Calculated properties

## HfZr2S3Se3 in R3, sheet, 2 layers
r²SCAN+D3(BJ) results
cleavage energy: 0.36 J/m²

## ordered PtS1.5Se0.5 in C2/m, 2D sheet, 1 layer
r²SCAN+D3(BJ) results
cleavage energy: 0.36 J/m²

## C2MnO6 in R-3, 2D sheet, 1 layer
r²SCAN+rVV10 results
cleavage energy: 0.28 J/m²

## BiI2O2Y in P4mm, 2D sheet, 1 layer
HSE06+D3 results
cleavage energy: 0.19 J/m²

## MgMn2O8 in P-3m1, 2D sheet, 2 layers
r²SCAN+D3(BJ) results
cleavage energy: 0.33 J/m²

## S4SnZr in C2/m, 2D sheet, 1 layer
PET-OMAD-S+D3(BJ) (machine-learned potential) results
cleavage energy: 0.57 J/m²

## S7SeSn3Zr in Pm, 2D sheet, 2 layers
MACE-MPA-0+D3(BJ) (machine-learned potential) results
cleavage energy: 0.38 J/m²

## Se4SnZr in Cmc21, 2D sheet, 2 layers
r²SCAN+D3(BJ) results
cleavage energy: 0.37 J/m²

## ordered SnS1.5Se0.5 in C2/m, 2D sheet, 1 layer
rev-vdW-DF2 results
cleavage energy: 0.28 J/m²

## ScSb5Se6Te3 in Cm, sheet, 1 layer
HSE06+D3 results
cleavage energy: 0.26 J/m²

## InSbTe3 in P2/m, 2D sheet, 1 layer
r²SCAN+D3(BJ) results
cleavage energy: 0.33 J/m²

## ordered Hf0.6Zr0.2Ti0.2Se2 in Cm, 2D sheet, 1 layer
r²SCAN+D3(BJ) results
cleavage energy: 0.36 J/m²

## IrPt2S6 in C2/m, sheet, 2 layers
rev-vdW-DF2 results
cleavage energy: 0.47 J/m²

## SnPt2S2Se4 in C2/m, sheet, 2 layers
HSE06+D3 results
cleavage energy: 0.29 J/m²

## O3Sn2Zn in Pmmn, 2D sheet, 1 layer
HSE06+D3 results
cleavage energy: 0.20 J/m²

## ZrTi3Te8 in R-3m, sheet, 2 layers
r²SCAN+D3(BJ) results
cleavage energy: 0.38 J/m²

## TaTe2 in P-6m2, sheet, 1 layer
rVV10 results
cleavage energy: 0.49 J/m²

## Al2Se3 in P3m1, 2D sheet, 1 layer
PET-MAD-S 1.6+D3(BJ) (machine-learned potential) results
cleavage energy: 0.37 J/m²

## HfSSe3Sn in Pm, 2D sheet, 1 layer
r²SCAN+D3(BJ) results
cleavage energy: 0.30 J/m²

## Cl2HTl in P21/m, 2D sheet, 1 layer
SCAN+rVV10 results
cleavage energy: 0.13 J/m²

## Br2Cd in R-3m, 2D sheet, 4 layers
r²SCAN+D3(BJ) results
cleavage energy: 0.21 J/m²

## Mg2VBr6 in C2/m, sheet, 1 layer
r²SCAN+D3(BJ) results
cleavage energy: 0.21 J/m²

## Ta2Te3 in P21/m, 2D sheet, 1 layer
rVV10 results
cleavage energy: 0.45 J/m²

## ThSe2Cl2 in C2/m, sheet, 3 layers
rVV10 results
cleavage energy: 0.30 J/m²

## ScOCl in Pmmn, sheet, 2 layers
r²SCAN+rVV10 results
cleavage energy: 0.21 J/m²

## SbAsO3 in P21/c, sheet, 3 layers
MACE-MPA-0+D3(BJ) (machine-learned potential) results
cleavage energy: 0.53 J/m²

## MoReS2Se2 in Pm, 2D sheet, 2 layers
r²SCAN+D3(BJ) results
cleavage energy: 0.47 J/m²

## ordered W0.5Mo0.5O3 in Pm, 2D sheet, 2 layers
rev-vdW-DF2 results
cleavage energy: 0.32 J/m²

## Te6VZr2 in C2/m, 2D sheet, 1 layer
r²SCAN+D3(BJ) results
cleavage energy: 0.39 J/m²

## S3Se5Sn3Ti in Pm, 2D sheet, 2 layers
PET-OMat-S+D3(BJ) (machine-learned potential) results
cleavage energy: 0.38 J/m²

## SeSi in Cmc21, 2D sheet, 3 layers
vdW-DF-cx results
cleavage energy: 0.32 J/m²

## HfMoSn2Se8 in C2/m, sheet, 1 layer
r²SCAN+rVV10 results
remark: not the ground state
cleavage energy: 0.31 J/m²